Calculated properties

compound & system & theory & remark & result \\
\hline
monoclinic HfO2 & Rh in an interstitial position (Rh_i), charge 0, spin 1/2, about C1 symmetry, nucleus: O with 3 Hf at 2.09 to 2.15 Å and 1 Rh at 2.17 Å, 2.17 Å from the atom with the most spin & HSE06 & this charge is never the stable one & ¹⁷O Fermi contact term -32.1 MHz; anisotropic part b of the ¹⁷O hyperfine interaction (A∥ = a_iso + 2b) -8.96 MHz; ¹⁷O quadrupole coupling constant -2.36 MHz; ηQ 0.72; net spin within the atom's Voronoi cell 0.053 electrons; s-projected spin magnetization within the atom's PAW sphere 0.004 electrons \\
α-cristobalite SiO2(101) at a hydroxyl coverage of 4.9 nm⁻² (one OH per silanol Si) & reaction Y-O-H* + GaMe3 → Y-O-GaMe2* + CH4 (next cycle's ligand exchange; following O-H* + YCp3 → O-Y(C5H5)2* + CpH and then O-Y(C5H5)2* + H2O → O-Y(C5H5)(OH)* + CpH and then O-Y(C5H5)(OH)* + H2O → O-Y(OH)2* + CpH; the grafted Y is bonded to three O and one OH of the surface), 1.63 nm² cell & r2SCAN+rVV10 & a surface group had already gained or lost an atom, unlike in the equation; the starting fragment isn't quite the equation's & vacuum-aligned highest occupied eigenvalue of the initial slab -6.86 eV; energy of the slab's lowest unoccupied state relative to the vacuum level before reaction -1.23 eV; outward dipole change Δμ per cell (TS − initial surface) -0.27 e Å \\